DFT results

According to RPBE//rev-vdW-DF2, Ru(Me-amd)2(CO)2 adsorbed on Ru(10-15) precovered with 5.9 NH per nm² (1.69 nm² cell, Me-amd: N,N'-dimethylacetamidinate) (remark: the same calculation in rev-vdW-DF2 missed its lab check on clean surfaces; the layer rearranges into a higher form than its reference, and a lower one may exist; the search may have missed a lower arrangement of the layer) has an energy of adsorption (negative = exothermic) of 1.30 eV.

According to RPBE//rev-vdW-DF2, chd adsorbed on Mo(110) precovered with 10.7 F per nm² (1.12 nm² cell, chd: 1,3-cyclohexadiene) (remark: the same calculation in rev-vdW-DF2 missed its lab check on clean surfaces; the layer rearranges into a higher form than its reference, and a lower one may exist; the layer has a lower arrangement that the search missed) has an energy of adsorption (negative = exothermic) of -0.24 eV and a ΔΔE_ads vs. clean surface (positive = weaker binding) of 0.76 eV.